DFT results

| Crystal | System | Theory | Remark | Result |
|---|---|---|---|---|
| gaseous Ga(NHMe)3⁻ | doublet, anion of: tris(methylamido)gallium | ωB97X-D3(BJ) | the ion is at best metastable | charge on the Ga atom from Hirshfeld population analysis (HPA) 0.12 e; Hirshfeld charge on each methylamido ligand -0.38 e; Hirshfeld spin density on Ga 0.66; Hirshfeld spin population on each methylamido ligand 0.12 |
| gaseous Ga(C5Me5)Me2⁻ | doublet, rearranged, anion of: dimethyl(pentamethylcyclopentadienyl)gallium | ωB97X-D3(BJ) | - | charge on the Ga atom from Hirshfeld population analysis (HPA) 0.18 e; Hirshfeld spin density on Ga 0.63 |
| gaseous GaH(PH3)⁺ | doublet, cation of: hydrido(phosphine)gallium | ωB97X-D3(BJ) | - | charge on the Ga atom from Hirshfeld population analysis (HPA) 0.55 e; net Hirshfeld charge on the single-atom hydrogen ligand of the central gallium -0.04 e; Hirshfeld charge of the phosphine ligand 0.49 e; Hirshfeld spin density on Ga 0.71; unpaired spin population on the terminal H of the central Ga from Hirshfeld analysis 0.15; Hirshfeld spin population summed over the atoms of the phosphine ligand 0.14 |
| gaseous GaMe2(OH2) | name: aquadimethylgallium | ωB97X-D3(BJ) | - | charge on the Ga atom from Hirshfeld population analysis (HPA) 0.23 e; stockholder (Hirshfeld) charge on each methyl ligand -0.20 e; Hirshfeld charge on the aqua ligand 0.18 e; Hirshfeld spin density on Ga 0.72; Hirshfeld fragment spin population per methyl ligand 0.12; Hirshfeld spin population on the aqua ligand 0.04 |
| gaseous GaMe2(SH) | name: dimethyl(sulfanyl)gallium | ωB97X-D3(BJ) | - | charge on the Ga atom from Hirshfeld population analysis (HPA) 0.48 e; stockholder (Hirshfeld) charge on each methyl ligand -0.15 e; Hirshfeld charge q(SH) -0.18 e |
| gaseous GaMe2(NH2) | name: amidodimethylgallium | ωB97X-D3(BJ) | - | charge on the Ga atom from Hirshfeld population analysis (HPA) 0.52 e; stockholder (Hirshfeld) charge on each methyl ligand -0.16 e; total Hirshfeld charge of the coordinated NH2 group -0.19 e |
| gaseous GaMe(Me-amd) | name: (N,N'-dimethylacetamidinato)(methyl)gallium | ωB97X-D3(BJ) | - | charge on the Ga atom from Hirshfeld population analysis (HPA) 0.27 e; methyl ligand charge (Hirshfeld) -0.17 e; Hirshfeld charge on the N,N'-dimethylacetamidinato ligand -0.10 e; Hirshfeld spin density on Ga 0.74; Hirshfeld spin population ρs(CH₃) 0.13; Hirshfeld spin population on the N,N'-dimethylacetamidinato ligand 0.12 |
| gaseous GaMePh⁺ | singlet, cation of: methyl(phenyl)gallium | ωB97X-D3(BJ) | - | charge on the Ga atom from Hirshfeld population analysis (HPA) 0.81 e; methyl ligand charge (Hirshfeld) 0.05 e; Hirshfeld charge on the phenyl ligand 0.14 e |
| gaseous GaCl2(NH3) | name: amminedichlorogallium | ωB97X-D3(BJ) | - | charge on the Ga atom from Hirshfeld population analysis (HPA) 0.27 e; q_Hirshfeld per Cl atom -0.29 e; Hirshfeld charge on the NH3 ligand 0.30 e; Hirshfeld spin density on Ga 0.72; Hirshfeld spin on each Cl 0.11; ammine ligand spin population (Hirshfeld) 0.07 |
| gaseous GaCl3(OMe2)⁺ | doublet, cation of: trichloro(dimethyl ether)gallium | ωB97X-D3(BJ) | - | charge on the Ga atom from Hirshfeld population analysis (HPA) 0.54 e; lowest Hirshfeld partial charge on any Cl atom -0.10 e; maximum Hirshfeld atomic charge q_max(Cl) 0.07 e; Hirshfeld charge on the dimethyl ether ligand 0.42 e; Hirshfeld spin density on Ga 0.01; minimum Hirshfeld spin population on any Cl atom 0.00 |
| gaseous GaS | name: gallium monosulfide | ωB97X-D3(BJ) | - | charge on the Ga atom from Hirshfeld population analysis (HPA) 0.35 e; charge on the S atom from Hirshfeld population analysis (HPA) -0.35 e; Hirshfeld spin density on Ga 0.58; Hirshfeld spin density on S 0.41 |
| gaseous GaMe(OtBu)⁻ | singlet, anion of: (tert-butoxo)(methyl)gallium | ωB97X-D3(BJ) | - | charge on the Ga atom from Hirshfeld population analysis (HPA) -0.09 e; methyl ligand charge (Hirshfeld) -0.38 e; sum of Hirshfeld atomic charges over the tert-butoxido ligand -0.53 e |